DFT results

Formula; Space group; Case; Method; Remark; ¹⁷⁷Hf isotropic hyperfine parameter a_iso [MHz]; Axial part (A∥ − A_iso)/2 of the ¹⁷⁷Hf hyperfine tensor [MHz]
hafnium dioxide; Pca2_1; Mg–La defect pair (MgHf–LaHf), charge 0, spin 1/2, about C1 symmetry, nucleus: Hf with 7 O at 2.05 to 2.22 Å, 2.17 Å from the atom with the most spin; r2SCAN on HSE06 geometries; "the electron may be partly the host's own; the isotropic part lacks core polarization"; -16.1; 0.59